Calculated properties

Calculations on C at the Σ3 (111)[1-10] symmetric tilt grain boundary in fcc Rh (most stable interstitial site, one solute atom per 0.75 nm²) with r2SCAN (remark: this method missed its lab check) yield a solute trapping energy relative to an interstitial site in bulk Rh, negative if trapped of 0.00 eV.

Calculations on B at the coincidence interface of Rh(111) with Ta-terminated WC-type TaN(0001) (one solute atom per 1.00 nm², matched at 16:13 surface cells, rotated by 13.9°, TaN strained by 1.5% and 1.5%) with r2SCAN (remark: not checked against measurements; an idealized interface, with no sites tried inside the TaN) yield a ΔE_seg for the lowest-energy segregation site, bulk Rh interstitial reference (negative = attractive) of -0.27 eV.

Calculations on B-segregated Rh(111)/wz-AlN(000-1) coincidence interface, N-terminated (most open Rh site, solute density 1/0.75 nm⁻², coincidence cell 4:3, twist 30°, ε(AlN) = -0.1%, -0.1%) with r2SCAN (remark: not checked against measurements; an idealized interface, with no sites tried inside the AlN) yield a solute trapping energy relative to an interstitial site in bulk Rh, negative if trapped of -0.13 eV.